{"formula": "chalcopyrite AgAlSe2", "case": "+1% biaxial strain in the (001) plane, other dimensions held", "xc": "HSE06", "calculated smallest direct gap [eV]": 2.270, "energy relative to the unstrained cell [meV/atom]": 1.749, "mean in-plane stress, positive in tension [GPa]": 1.173, "measured": "unstrained AgAlSe2 (chalcopyrite, I-42d): band gap = 2.55 eV"}
{"formula": "TiSn2Pt2S10", "sg": "P3m1", "xc": "HSE06", "calculated smallest direct gap [eV]": 1.000}
{"formula": "HfZr2S5Te", "sg": "P1", "case": "+2% biaxial strain in the (001) plane, other dimensions held", "xc": "r2SCAN+D3(BJ)", "calculated smallest direct gap [eV]": 1.472}
{"formula": "Ga2Al5P4As3", "sg": "R3m", "xc": "MN15", "calculated smallest direct gap [eV]": 4.052}